{"compound": "Cu native-oxide surrogate, Cu2O(100) with 5.6 bridging OH per square nanometer", "system": "reaction H2 → H* + H*, slab cell with a surface area of 1.43 nm²", "method": "r²SCAN+rVV10", "r(H–O) for the bond formed, product structure [Å]": 0.96, "r(H–Cu) for the bond formed, product structure [Å]": 1.69}
{"compound": "hydroxylated monoclinic ZrO2(-111) facet bearing 4.5 bridging OH groups per square nanometer", "system": "reaction aniline → NHPh* + H* (by N-H scission), slab cell with a surface area of 1.33 nm²", "method": "r²SCAN+rVV10", "r(H–O) for the bond formed, product structure [Å]": 1.01, "r(N–Zr) for the bond formed, product structure [Å]": 2.25}
{"compound": "methylated amorphous SiO2 (a model of SiOCH), with 2.8 Si-CH3 and 1.4 OH per nm²", "system": "reaction PhPO3H2 → C6H6O3P* + H* (by O-H scission, opening one of the surface's Si-O bonds; PhPO3H2 = phenylphosphonic acid), 1.45 nm² cell", "method": "r²SCAN+rVV10", "remark": "one patch of a glass that a learned potential made; the slab may have a lower form", "r(H–O) for the bond formed, product structure [Å]": 1.00, "r(O–Si) for the bond formed, product structure [Å]": 1.68}
{"compound": "amorphous Al2O3 surface with an OH density of 7.2 nm⁻²", "system": "reaction aniline → NHPh* + H* (by N-H scission), slab cell with a surface area of 1.11 nm²", "method": "r²SCAN+rVV10", "remark": "one patch of a glass that a learned potential made; other bonds change too; the slab has a lower form", "r(H–O) for the bond formed, product structure [Å]": 0.98, "r(N–Al) for the bond formed, product structure [Å]": 1.86}
{"compound": "amorphous Si3N4 with 4.3 NH2 and 4.3 NH per nm², carrying the product of RuO4 → RuO4* (with new covalent bonds)", "system": "reaction RuO2(μ-O)2* + H2 → (RuO2(μ-O)2·H2)* (with its H-H bond parted), slab cell with a surface area of 1.16 nm²", "method": "r²SCAN+rVV10", "remark": "its edge-sharing tetrahedra may be unusually reactive; one patch of a glass that a learned potential made; the precursor's own reaction is doubtful; the slab has a lower form", "length of the new H-O bond in the product (shorter of two) [Å]": 0.96, "length of the new H-O bond in the product (longer of two) [Å]": 0.99}
{"compound": "amorphous HfO2 with 6.7 × 10¹⁴ F atoms/cm²", "system": "reaction BuSH → SBu* + H* (by S-H scission; BuSH = butanethiol), slab cell with a surface area of 1.19 nm²", "method": "r²SCAN+rVV10", "remark": "one patch of a glass that a learned potential made; the slab has a lower form", "r(H–O) for the bond formed, product structure [Å]": 1.03, "r(S–Hf) for the bond formed, product structure [Å]": 2.61}
{"compound": "amorphous TiO2 with 4.1 OH per nm²", "system": "reaction O-H* + MoO2(acac)2 → O-MoO(OH)(acac)2* (MoO2(acac)2 = bis(acetylacetonato)dioxomolybdenum), 1.46 nm² cell", "method": "r²SCAN+rVV10", "remark": "one patch of a glass that a learned potential made", "r(H–O) for the bond formed, product structure [Å]": 0.97, "r(Mo–O) for the bond formed, product structure [Å]": 1.92}
{"compound": "amorphous Ta2O5 with 4.7 OH per nm²", "system": "reaction aniline → NHPh* + H* (by N-H scission), 1.27 nm² cell", "method": "r²SCAN+rVV10", "remark": "one patch of a glass that a learned potential made; the slab has a lower form", "r(H–O) for the bond formed, product structure [Å]": 0.96, "r(N–Ta) for the bond formed, product structure [Å]": 2.04}